Task: estimate the GGA-PBEsol result for the neutral Pb self-interstitial in PbSnSSe (P21/m) (supercell size: 32 atoms, reference: pure elements) (remark: doubtful).
Answer: defect formation enthalpy ΔHf 2.6 eV

Q: What does GGA-PBEsol give for a neutral O vacancy (site 1 of 4) in MgZn6O7 (Imm2) (28-atom cell, from the pure elements)?
A: The defect formation enthalpy ΔHf is 4.7 eV.

Q: What does SG4 give for a neutral Ga-on-Zn antisite defect in Ca2ZnGa6 (C2/m) (supercell size: 36 atoms, reference: pure elements) (remark: doubtful: it includes the strain energy of another functional's geometry)?
A: The defect formation enthalpy ΔHf is -0.1 eV.

Task: estimate the HSE06 result for a neutral S vacancy (site 2 of 3) in Ba2Bi2S5 (C2/m) (36-atom cell, from the pure elements) (remark: doubtful: it includes the strain energy of another functional's geometry).
Answer: defect formation enthalpy ΔHf 2.4 eV